Calculated properties

At the r2SCAN molecular dynamics level, the recoil ejection of Al from the surface of surface obtained by adding 4.4 Cl atoms per nm² to bare Al(110) (Al given 10.26 eV along the outward surface normal, 7 Al-Al and 2 Al-Cl bonds to the rest of the surface, Δz = 2.12 Å below the highest atom, 0.90 nm² cell, 0 K, single run) shows a peak magnitude of the restoring force acting on the Al recoil of 7.89 eV/Å, an upward shift of the aluminum atom where the force is largest of 1.16 Å, an outgoing angle θ_out measured from the normal as the Al gets clear of the surface of 5 deg, a surface-parallel component of the Al kinetic energy at escape of 0.00 eV, a substrate kinetic energy as the aluminum atom escapes from the surface of 3.17 eV and a maximum slab-atom displacement d_max as the Al clears the surface of 2.82 Å.

According to ωB97M-V without VV10//ωB97X-D3(BJ), gaseous Ge(Me-amd)2 (name: bis(N,N'-dimethylacetamidinato)germanium) (remark: not checked against measurements) has a rotationally averaged electronic polarisability in the static limit of 25.2 Å³.

At the G0W0@ωB97X-D3(BJ)//ωB97X-D3(BJ) level, gaseous BMe(OiPr) (name: isopropoxo(methyl)boron) (remark: not checked against measurements) shows an IE of occupied level 13, numbered from the top with degenerate levels merged of 15.9 eV, an IE of occupied level 14, numbered from the top with degenerate levels merged of 18.0 eV, an IE of occupied level 15, numbered from the top with degenerate levels merged of 20.1 eV, an IE of occupied level 16, numbered from the top with degenerate levels merged of 22.7 eV, an IE of occupied level 17, numbered from the top with degenerate levels merged of 25.2 eV and an IE of occupied level 18, numbered from the top with degenerate levels merged of 31.8 eV.

According to r2SCAN+rVV10 on rev-vdW-DF2 geometries, an ordered monolayer of the silanetriol C18H40O3Si (O-H* + R-Si(OH)3 → O-Si(OH)2R* + H2O, R = octadecyl) on Si(111), with one OH on each top Si atom (grafting density 3.13 molecules/nm², 2 per simulation cell) (remark: this kind of calculation missed its lab check; such changes were mostly too negative; the silanes aren't cross-linked) has a work function shift relative to the uncoated surface, from the vacuum potential step in the absence of band bending of 0.04 eV.

At the HSE06 hybrid DFT level, Mg/W co-substituted Pca2₁ ZrO2 (Mg on 6.25% of cation sites, W on 6.25% of cation sites) (no applied stress, one SQS realization with cell contents Zr28Mg2W2O64) (remark: not checked against measurements) shows an average high-frequency dielectric constant ε∞ of 4.69.

At the PBEsol ΔSCF on r2SCAN+rVV10 geometries level, a surface O atom (bonded to Al, and to Hf of the adsorbate; level with the adsorbate-free surface's top heavy atom) beside the adsorbed product of the step O-H* + Hf(NEtMe)4 → O-Hf(NEtMe)3* + HNEtMe on hydroxylated (0001)-oriented α-Al2O3 slab with 5.1 singly coordinated and 5.1 bridging OH groups per nm² (θ = 0.73 nm⁻²) (remark: its lab check passed, but had no case like this; the product may have lower forms) shows an O 1s binding energy (referenced to the vacuum level of the adsorbate-free surface, calibrated to one measured line) of 535.00 eV and an EB(O 1s) − EB(substrate O 1s) of -1.51 eV.

According to rev-vdW-DF2, Ti(CH3)Cl3 adsorbed on Al-terminated Al3Ti(110) precovered with 7.1 CH3 per nm² (1.4 nm² cell) (remark: an adsorbed state may be short-lived; the layer has a lower arrangement that the search missed; the search may have missed a lower arrangement of the layer; the layer is metastable) has a work function shift upon adsorption of 0.06 eV and a maximum harmonic vibrational wavenumber of the adsorbate of 3020 1/cm.

At the DLPNO-CCSD(T)/CBS//B3LYP-D4 plus ωB97M-V/SMD solvation level, the process NH2OH + SiF(OH)2(CH2SiH3) → SiH3(CH3) + SiF(OH)2(ONH2) in the aqueous phase (solutes in molecular (undissociated) form, 1 M in pure water, implicit solvation only) (remark: checked against only a few measurements) shows a ΔG of reaction (25 °C) of -78.0 kJ mol⁻¹.

At the rev-vdW-DF2 level, an ordered monolayer of the thiol C10H5F17S (R-SH → RS* + H*, R = 1H,1H,2H,2H-perfluorodecyl, H* on a surface anion) on clean MgO(100) surface (grafting density 3.25 molecules/nm², 2 per simulation cell) (remark: this kind of calculation missed its lab check; such changes were mostly too negative; protons moved, so the layer isn't quite the equation's product) shows a work function shift relative to the uncoated surface, from the vacuum potential step in the absence of band bending of 1.72 eV.

At the ωB97M-V/SMD//B3LYP-D4 with no outer waters level, aqueous [Al(C10H13N2O8)(H2O)] (octahedral, singlet, ligand bound by 2 amine N and 3 carboxyl O, protonated at carboxyl O; ligand, in any protonation state: ethylenediaminetetraacetate) shows a Wiberg bond order between aluminum and the coordinated carboxyl oxygen of 0.43, a lowest Wiberg bond order from aluminum to the ligand's amine N of 0.29, a max Al–N(amine, ligand) WBI of 0.31 and an Al–O(water) Wiberg bond order of 0.39.

At the ωB97X-D3(BJ) level, the homogeneous gas reaction in which Ru(PF3)4 oxidatively adds HCl to afford RuHCl(PF3)4 shows a Hirshfeld charge of Ru in the first reactant of -0.05 e, a d(Cl–H) of the reacting bond in the second reactant of 1.28 Å, a Cl–H Mayer bond order in the second reactant (reacting bond) of 0.99 and a Cl Hirshfeld charge (reactant 2) of -0.13 e.

According to HISS, F_O in amorphous In-Ga oxide (In:Ga = 1:2) (O site, first coordination shell in the undefected structure: 3 Ga at 1.87, 1.88, 2.04 Å) (remark: a learned potential made the glass; not checked against measurements; one site in one model; includes a lasting rearrangement of the glass) has a Fermi level, counted upwards from the conduction band minimum, at which the ion takes two electrons and parts into a neutral O vacancy and a distant ion (charge +1) of 0.38 eV.

According to LC-ωPBE-D3(BJ)/SMD//B3LYP-D4, SiH2(GeH3)-H + CH3CO3H + HF in water, oxidation at the Si-H bond (cluster model of SiGe) (+3 explicit H2O, [etchant] = 1 mol/L, preassociated, alternative to the lowest path, single-step oxidation) (remark: this method missed its lab check) has a ΔG‡ at 25 °C (maximum rise in G from the reactants or any prior minimum) of 156.0 kJ mol⁻¹.

According to rev-vdW-DF2//r2SCAN+rVV10, the etch step *OH + *OH → *O + H2O(g) (H2O forming from OH and a neighbouring OH; once the site has reacted with 2 HBr) on clean RuO2(110) (1.18 nm² surface cell) (remark: not checked against measurements; its electronic state is in doubt; r2SCAN+rVV10's magnetism here may be an artefact; the initial surface may have a lower form) has an activation energy of 2.04 eV and a barrier for the reverse step, starting from the adsorbed products of 1.13 eV.

According to r2SCAN+rVV10, HfO2:La (Pca2₁, 6.25% cation-site substitution, 1.56% of O sites vacant for charge balance) (epitaxially strained to the (001) plane of the polar phase at -1% biaxial strain, in its own lowest-energy orientation, single Hf30La2O63 SQS) has a mean Bader net atomic charge on lanthanum of 2.13 e, a mean Bader net atomic charge on hafnium of 2.72 e and a mean Bader net atomic charge on oxygen of -1.36 e.

At the DD-r2SCAN level, Fe on Ga's site next to interstitial Li in wurtzite GaN (space group P63mc) (in its lowest form at each charge) (remark: not checked against measurements) shows a minimum principal component of the elastic dipole tensor, charge state +1, Fermi level at the valence band maximum (positive for expansion) of 5.1 eV, an intermediate principal value of the force dipole tensor (elastic dipole, positive for dilation of the crystal) in the +1 charge state, EF at the valence band top of 9.0 eV and a largest eigenvalue of the defect force-dipole tensor at charge +1, with the Fermi level at the valence band edge (positive when the defect expands the lattice) of 9.2 eV.

According to r2SCAN meta-GGA, the nonpolar orthorhombic Pbcn polymorph of HfO2 in which Al occupies 3.12% and Y occupies 3.12% of the metal sites while vacancies on 1.56% of the O sites maintain electroneutrality (no applied stress, one SQS realization with cell contents Hf30AlYO63) (remark: not checked against measurements) has an E − E_Pca2_1 of 24.1 meV per formula unit.

According to HISS, an N dangling bond (backed by two Si) with added F near the interface of Si2N2O on Si(001) (3.2 Å into the amorphous Si2N2O from interface 2) (remark: one site in one model; the site was built around H, so may be tight; a lower structure may be missing; not checked against measurements) has a F binding energy at fixed charge state q = 0 (free-atom reference, positive = bound) of 2.92 eV, a dissociation energy to release a free F atom with the Fermi level at the VBM of Si (positive if bound) of 2.92 eV, an energy required to remove F as a free atom with EF at the center of the Si bandgap of 2.37 eV and a F binding energy with respect to the isolated atom, Fermi energy at the conduction-band edge of Si (positive if binding is favourable) of 1.67 eV.

At the r2SCAN meta-GGA level, N on Te's site next to a vacancy of Te in ZnTe (space group F-43m) (charge +1, Cs symmetry, local vibrational mode: the 3rd highest of 6 found about its light atoms, mainly a stretch of Zn-N) (remark: the structure may be metastable in r2SCAN; further local modes may be missing) shows an isotopic shift in harmonic frequency on replacing the defect's ¹⁴N with ¹⁵N of -14.7 1/cm.

At the RPBE//rev-vdW-DF2 level, the reaction MoO2(acac)2* → MoO(acac)2* + O* on Mo(110) precovered with 4.6 H per nm² (1.75 nm² cell, acac: acetylacetonate) (remark: it binds differently on the clean surface) shows an ETS(covered) − ETS(clean), both relative to the gas phase of -0.07 eV.

According to r2SCAN with HSE06 band edges, a substitutional Cr impurity at the Zr site in HfZrO4 (space group #65) (remark: this method missed its lab check on levels) has a 0–0 transition energy for electron capture starting from charge state 0 of 3.64 eV, a reorganisation energy λ for electron capture by a centre of charge 0 of 0.91 eV, a mean phonon energy ħω for electron capture at q = 0 of 77 meV, a Huang–Rhys factor S (lower bound, electron capture, q = 0) of 11.8, a classical electron capture barrier for charge state 0 of 2.07 eV and a photoluminescence linewidth at 300 K for recombination of a conduction-band electron with the defect in charge state 0 of 0.65 eV.

According to DD-PBE0 on HSE06 geometries, the La–H complex (La_Zr–H_i) in monoclinic ZrO2 (space group #14) (charge -1, spin 1/2, about C1 symmetry, nucleus: Zr with 7 O at 2.09 to 2.27 Å, 3.32 Å from the atom with the most spin) (remark: hardly checked against measurements for such a metal; this charge is never the stable one; much of the isotropic part may be the PAW potential's error; the isotropic part is numerically unsure by about 3 MHz; the orbital term is left out, and may be large; the isotropic part lacks core polarization) has a ⁹¹Zr isotropic hyperfine coupling constant of 24.5 MHz.

At the r2SCAN+rVV10 with HSE06 band edges level, Mn at an interstitial site in GaSb (remark: an unsure finite-size correction; a lower state may be missing) shows a ZPL energy for hole capture by the +1 charge state of 0.44 eV, a dFC (hole capture, initial charge state +1) of 0.14 eV, a mean phonon energy ħω for hole capture at q = +1 of 21 meV, a Huang–Rhys factor (lower bound) for hole capture in the +1 charge state of 6.9, a classical barrier for nonradiative hole capture in charge state +1 of 0.16 eV and an emission bandwidth at 300 K for hole capture by a center of charge +1 of 0.21 eV.

According to collision-limit rate theory on PW6B95-D3(BJ)//ωB97X-D3(BJ), the gas-phase ligand exchange Ta(CH3O)5 + SiH3N(CH3)2 → Ta(N(CH3)2)(CH3O)4 + SiH3OCH3 (remark: not checked against measurements; no saddle was found, and the real rate may be far lower) has a log10 of an upper limit on the rate constant (cm³ molecule⁻¹ s⁻¹) at 100 °C in the high-pressure limit of -11.0, a log10 of an upper limit on the rate constant (cm³ molecule⁻¹ s⁻¹) at 200 °C in the high-pressure limit of -10.8, a log10 of an upper limit on the rate constant (cm³ molecule⁻¹ s⁻¹) at 300 °C in the high-pressure limit of -10.7 and a log10 of an upper limit on the rate constant (cm³ molecule⁻¹ s⁻¹) at 400 °C in the high-pressure limit of -10.6.

According to ωB97M-V/SMD//B3LYP-D4, the aqueous cleavage of the Si-O bond of Si(CH3)(OH)2-OSiH3 (a cluster model of a low-k organosilicate) by acid hydrolysis with H3O⁺ (4 further explicit waters, etchant at 1 mol/L, associative path) (remark: this method missed its lab check; the change with temperature is unreliable; probably too high, as the hydronium must stay beside the bond) has a ΔG‡ at 80 °C (maximum rise in G from the reactants or any prior minimum) of 94.4 kJ mol⁻¹, a log10 k (Eyring, per bond, k in s⁻¹, 80 °C, 1 M etchant) of -1.1, a ΔG‡ at 160 °C (maximum rise in G from the reactants or any prior minimum) of 110.8 kJ mol⁻¹ and a log10 k (Eyring, per bond, k in s⁻¹, 160 °C, 1 M etchant) of -0.4.

According to r2SCAN molecular dynamics, one impact of a neutral 25 eV Ar atom on β-Si3N4(0001) with 6.0 F and 6.0 NH per nm² (incident along the normal, aimed at a point 0.1 Å from the highest Si atom, on a line that passes 0.93 Å from F 1.1 Å above the top and 0.10 Å from Si 0.1 Å below the top, slab at 0 K) (remark: one trajectory, not a mean) has a final kinetic energy of the remaining atoms after 269 fs of 4.94 eV, a rise in the system's potential energy when the run ends at 269 fs of 5.86 eV and an energy dissipated by the damping representing the surrounding solid by the end of the 269 fs run of 11.74 eV.

At the optB88-vdW on rev-vdW-DF2 geometries level, an ordered monolayer of the thiol C11H25NS (R-SH → RS* + ½ H2, R = 11-aminoundecyl) on clean TiN(100) surface (remark: not checked against measurements; a small difference, which magnifies errors) shows a reaction energy ΔEr per molecule inserted into the monolayer (from 3.20 to 3.74 molecules/nm², negative if downhill) of -2.2 eV and a reaction energy ΔEr per molecule inserted into the monolayer (from 3.74 to 4.48 molecules/nm², negative if downhill) of -3.0 eV.

According to a mean-field microkinetic model on r2SCAN+rVV10//rev-vdW-DF2 (worse than guessing on published processes), iridium thermal ALD on the Ir(100) surface by alternating Ir(CH2CHCH2)(CO)3 and HCOOH pulses (doses: 10 Pa for 2 s then 100 Pa for 10 s, with 5 s purges) (remark: this model missed its lab check; the precursor already loosens a ligand as it lands; the model has no sink for the precursor's carbon, so any that stays limits growth; no growth of Ir, with solid C favoured; that may be false, as this functional puts deposition too far uphill) has a net per-cycle Ir growth at 100 °C of 0.00 atoms/nm² and a net per-cycle Ir growth at 200 °C of 0.0078 atoms/nm².

At the G0W0@ωB97X-D3(BJ)//ωB97X-D3(BJ) level, gaseous GeH2(OH2) (name: aquadihydridogermanium) (remark: not checked against measurements) shows an IE of occupied level 6, numbered from the top with degenerate levels merged of 20.5 eV and an IE of occupied level 7, numbered from the top with degenerate levels merged of 34.1 eV.

According to r2SCAN meta-GGA, Ga diffusion by exchange with a vacancy in cubic CoSi2 (space group #225) (substituting for Si, as a complex with a vacant Si site) (remark: a structure wasn't relaxed in its final electronic state) has a QB(Ga, TS) from Bader charge analysis of 0.40 e, a Ga magnetic moment at the saddle point of 0 Bohr magnetons, a saddle-point relaxation volume of 1.6 Å³, a closest Ga-Co contact in the saddle-point configuration of 2.40 Å and a closest Ga-Si contact in the saddle-point configuration of 2.57 Å.

According to r2SCAN molecular dynamics, one impact of a neutral 50 eV Ar atom on amorphous SiO2 with 1.4 free OH per nm² (incident along the normal, aimed at a point 0.1 Å from the highest Si atom, on a line that passes 1.28 Å from O at the top and 1.96 Å from H 0.1 Å above the top, slab at 0 K, at the moment of the greatest force on the projectile) (remark: the slab is thin for this impact; one trajectory, not a mean; a learned potential made the glass) has an instantaneous penetration depth of the projectile from the topmost host atom (negative above it) of -0.27 Å.

According to HSE06 on r2SCAN+rVV10 geometries, Be/Hf co-substituted wurtzite GaN with cation-site fractions of 16.7% Be and 16.7% Hf (no applied stress, one SQS realization with cell contents Ga32Be8Hf8N48) (remark: this method missed its lab check) has a theoretical band-gap energy (counting any defect levels) of 3.28 eV.